DFT results

PuSrCl₄ (space group C2/c, No. 15) by r2SCAN+rVV10 => energy above hull 0.0 meV/atom, cohesive energy 4.46 eV/atom, density 4.92 g/cm³, formation energy with spin-orbit coupling -2.592 eV/atom
HgCa₂O₂Cl₂ (space group C2/m, No. 12) by DFT-r2SCAN => electron mass (at 6° from the normal to the bc plane) 0.47 m_e, electron mass (at 6° from c) 0.81 m_e, electron mass (along b) 0.90 m_e
AuCuLa (space group P-6m2, No. 187) by DFT-r2SCAN => nearest neighbours (Cu–Au) 2.60 Å, nearest neighbours (La–Cu) 3.24 Å
Al₄NiSc₅ (space group P4/mmm, No. 123) by DFT-r2SCAN => states at the Fermi level 0.41 per eV per atom
Al₄Rh (space group C2/c, No. 15) by DFT-r2SCAN => states at the Fermi level per eV per atom of its element (Rh 4d) 0.18, states at the Fermi level per eV per atom of its element (Al 3p) 0.16
CaZnIn5 (space group P4/mmm) by DFT-r2SCAN => volume 24.9 Å³/atom
SrBiO3 (space group C2/c) by r2SCAN shifted to the HSE06 gap => theoretical onset above band gap 0.57 eV, onset of direct absorption at 10 per μm 2.03 eV, direct absorption at 589 nm 31 per μm, efficiency of an ideal solar cell 0.5 μm thick by direct absorption 16.7 %
Pt₉CoSc₂ (space group P4/mmm, No. 123) by r2SCAN+SOC => magnetic anisotropy constant 1.74 MJ/m³, magnetic anisotropy energy 2.0 meV per magnetic atom